Task: estimate the r²SCAN+rVV10 with HSE06 band edges result for SiO2(001) [P41212] on orthorhombic GeS(001).
Answer: valence band offset of SiO2 with respect to GeS -3.88 eV and conduction band offset of SiO2 with respect to GeS 1.99 eV

Q: What does r²SCAN+rVV10 give for tetragonal AlInP2(100) [zincblende (110)] on tetragonal CuAlSe2(110) (remark: not checked against measurements)?
A: The valence band offset of AlInP2 with respect to CuAlSe2 is -0.25 eV and the conduction band offset of AlInP2 with respect to CuAlSe2 is 0.04 eV.

Q: What does r²SCAN+rVV10 with HSE06 band edges give for rhombohedral CdCN2(01-12) on trigonal CaMg2N2(10-11)?
A: The valence band offset of CdCN2 with respect to CaMg2N2 is -1.48 eV and the conduction band offset of CdCN2 with respect to CaMg2N2 is -1.18 eV.

Q: What does r²SCAN+rVV10 with HSE06 band edges give for orthorhombic Sr2Si(100) on hexagonal CaIn2P2(0001)?
A: The valence band offset of Sr2Si with respect to CaIn2P2 is -0.52 eV and the conduction band offset of Sr2Si with respect to CaIn2P2 is -0.87 eV.

Q: What does r²SCAN+rVV10 with HSE06 band edges give for orthorhombic AgCu2PS4(010) on wurtzite-kesterite Ag2ZnSiS4(010)?
A: The valence band offset of AgCu2PS4 with respect to Ag2ZnSiS4 is 0.49 eV and the conduction band offset of AgCu2PS4 with respect to Ag2ZnSiS4 is 0.00 eV.

Task: estimate the r²SCAN+rVV10 with HSE06 band edges result for tetragonal RbAlF4(100) on tetragonal Ba2TiSi2O8(110).
Answer: valence band offset of RbAlF4 with respect to Ba2TiSi2O8 -2.49 eV and conduction band offset of RbAlF4 with respect to Ba2TiSi2O8 1.31 eV

Task: estimate the r²SCAN+rVV10 with HSE06 band edges result for trigonal BaZnO2(10-10) on cubic BAs(111)B.
Answer: valence band offset of BaZnO2 with respect to BAs -3.19 eV and conduction band offset of BaZnO2 with respect to BAs -0.97 eV

Task: estimate the r²SCAN+rVV10 result for tetragonal InGaSb2(112) [zincblende (110)] on tetragonal CdSnAs2(110), lattice match 2 (remark: not checked against measurements).
Answer: valence band offset of InGaSb2 with respect to CdSnAs2 0.63 eV and conduction band offset of InGaSb2 with respect to CdSnAs2 0.48 eV

Task: estimate the r²SCAN+rVV10 with HSE06 band edges result for stannite-type Ag2ZnSnS4(001) on cubic SiGe(110).
Answer: valence band offset of Ag2ZnSnS4 with respect to SiGe -0.29 eV and conduction band offset of Ag2ZnSnS4 with respect to SiGe 0.03 eV

Task: estimate the r²SCAN+rVV10 with HSE06 band edges result for TiO2(110) [P42/mnm] on cubic InAs(110).
Answer: valence band offset of TiO2 with respect to InAs -1.87 eV and conduction band offset of TiO2 with respect to InAs 1.22 eV

Task: estimate the r²SCAN+rVV10 with HSE06 band edges result for I-42d AgGaSe2(103) on I-42d AgInSe2(103) (remark: not checked against measurements).
Answer: valence band offset of AgGaSe2 with respect to AgInSe2 0.00 eV and conduction band offset of AgGaSe2 with respect to AgInSe2 0.50 eV

Q: What does r²SCAN+rVV10 with HSE06 band edges give for cubic InAs(110) on tetragonal InGaSb2(112) [zincblende (110)], lattice match 2 (remark: not checked against measurements)?
A: The valence band offset of InAs with respect to InGaSb2 is -0.64 eV and the conduction band offset of InAs with respect to InGaSb2 is -0.46 eV.

Q: What does r²SCAN+rVV10 with HSE06 band edges give for C2/m As2Te3(001) on Fm-3m HfO2(111)?
A: The valence band offset of As2Te3 with respect to HfO2 is 3.07 eV and the conduction band offset of As2Te3 with respect to HfO2 is -1.69 eV.

Q: What does r²SCAN+rVV10 with HSE06 band edges give for rhombohedral BaTiF6(10-10) on C-type Lu2O3(100)?
A: The valence band offset of BaTiF6 with respect to Lu2O3 is -3.41 eV and the conduction band offset of BaTiF6 with respect to Lu2O3 is -2.49 eV.

Task: estimate the r²SCAN+rVV10 with HSE06 band edges result for Cmcm BaPdS2(110) on C2/m Ga2O3(100).
Answer: valence band offset of BaPdS2 with respect to Ga2O3 3.36 eV and conduction band offset of BaPdS2 with respect to Ga2O3 0.39 eV

Q: What does r²SCAN+rVV10 with HSE06 band edges give for cubic SrTiO3(110) on tetragonal Bi2O2Se(103)?
A: The valence band offset of SrTiO3 with respect to Bi2O2Se is -1.68 eV.

Task: estimate the r²SCAN+rVV10 with HSE06 band edges result for cuprite Cu2O(110) on tetragonal SnF4(001).
Answer: valence band offset of Cu2O with respect to SnF4 4.78 eV and conduction band offset of Cu2O with respect to SnF4 1.19 eV

Task: estimate the r²SCAN+rVV10 with HSE06 band edges result for cubic K2SiF6(110) on orthorhombic CsS(011).
Answer: valence band offset of K2SiF6 with respect to CsS -6.43 eV and conduction band offset of K2SiF6 with respect to CsS 1.06 eV

Task: estimate the r²SCAN+rVV10 with HSE06 band edges result for orthorhombic Y3TaO7(010) on hexagonal GaN(11-20).
Answer: valence band offset of Y3TaO7 with respect to GaN -0.79 eV and conduction band offset of Y3TaO7 with respect to GaN 1.08 eV

Task: estimate the r²SCAN+rVV10 with HSE06 band edges result for cubic MgS(100) on cubic Ge(100).
Answer: valence band offset of MgS with respect to Ge -2.94 eV and conduction band offset of MgS with respect to Ge 0.23 eV

Task: estimate the r²SCAN+rVV10 result for F-43m CdSe(110) on P-4m2 CdZnTe2(112) [zincblende (110)] (remark: not checked against measurements).
Answer: valence band offset of CdSe with respect to CdZnTe2 -0.82 eV and conduction band offset of CdSe with respect to CdZnTe2 -1.02 eV

Task: estimate the r²SCAN+rVV10 with HSE06 band edges result for B1 MgO(100) on cubic CoCr2O4(100).
Answer: valence band offset of MgO with respect to CoCr2O4 -0.19 eV and conduction band offset of MgO with respect to CoCr2O4 2.65 eV

Q: What does r²SCAN+rVV10 with HSE06 band edges give for trigonal Ge2Sb2Te5(0001) on cubic InAs(111)A?
A: The valence band offset of Ge2Sb2Te5 with respect to InAs is -0.25 eV and the conduction band offset of Ge2Sb2Te5 with respect to InAs is -0.20 eV.

Q: What does r²SCAN+rVV10 with HSE06 band edges give for tetragonal SrO2(001) on cubic SrTiO3(100)?
A: The valence band offset of SrO2 with respect to SrTiO3 is 0.70 eV and the conduction band offset of SrO2 with respect to SrTiO3 is 2.07 eV.

Q: What does r²SCAN+rVV10 with HSE06 band edges give for trigonal SrZn2As2(0001) on cubic Ge(111)?
A: The valence band offset of SrZn2As2 with respect to Ge is -0.35 eV and the conduction band offset of SrZn2As2 with respect to Ge is 0.07 eV.

Task: estimate the r²SCAN+rVV10 with HSE06 band edges result for trigonal Nd2O2Se(0001) on orthorhombic TaVO5(010) (remark: 4f levels left out).
Answer: valence band offset of Nd2O2Se with respect to TaVO5 2.97 eV and conduction band offset of Nd2O2Se with respect to TaVO5 2.45 eV

Q: What does r²SCAN+rVV10 with HSE06 band edges give for Cmcm Sr2Ta2O7(010) on Fddd Ag2SeO4(011)?
A: The valence band offset of Sr2Ta2O7 with respect to Ag2SeO4 is -1.12 eV and the conduction band offset of Sr2Ta2O7 with respect to Ag2SeO4 is 1.21 eV.

Task: estimate the r²SCAN+rVV10 with HSE06 band edges result for hexagonal CdSe(10-10) on tetragonal BaWO4(101).
Answer: valence band offset of CdSe with respect to BaWO4 2.19 eV and conduction band offset of CdSe with respect to BaWO4 -2.57 eV

Q: What does r²SCAN+rVV10 with HSE06 band edges give for rhombohedral MgAl2Se4(0001) on cubic AlAs(110)?
A: The valence band offset of MgAl2Se4 with respect to AlAs is 0.20 eV and the conduction band offset of MgAl2Se4 with respect to AlAs is 0.18 eV.

Task: estimate the r²SCAN+rVV10 with HSE06 band edges result for tetragonal HgCdTe2(100) [zincblende (110)] on tetragonal CdZnTe2(100) [zincblende (110)], lattice match 3 (remark: not checked against measurements).
Answer: valence band offset of HgCdTe2 with respect to CdZnTe2 0.16 eV and conduction band offset of HgCdTe2 with respect to CdZnTe2 -0.94 eV

Q: What does r²SCAN+rVV10 with HSE06 band edges give for hexagonal PbI2(0001) on tetragonal SnO2(100)?
A: The valence band offset of PbI2 with respect to SnO2 is 2.52 eV.

Task: estimate the r²SCAN+rVV10 with HSE06 band edges result for orthorhombic As2O5(110) on orthorhombic RuGa2(010).
Answer: valence band offset of As2O5 with respect to RuGa2 -3.64 eV and conduction band offset of As2O5 with respect to RuGa2 -0.44 eV